Calculated properties

1. CdZn2STe2(11-20) surface (P3m1), 4.2 Å thick film: HSE ionization energy 6.13 eV
2. CuAl2-type iron distannide, titanium at the iron position (Ti_Fe), on 1 of 8 sublattice sites: optB88-vdW (remark: not the ground state) DOS near EF (about ±0.4 eV) 0.677 states/eV per atom, spin polarisation near the Fermi level -23.97 %, net spin magnetisation per cell 10.98 μB, maximum site-projected spin moment 1.966 μB
3. NbSn4S8Se2 (P-3m1): HSE06+D3(BJ) DOS near EF (about ±0.4 eV) 0.136 states/eV per atom
4. BaLaAu4 intermetallic (P6/mmm), (11-20) facet, 9.5 Å thick film: r2SCAN+SOC (remark: doubtful: it includes the strain energy of another functional's geometry) specific surface energy 0.89 J/m^2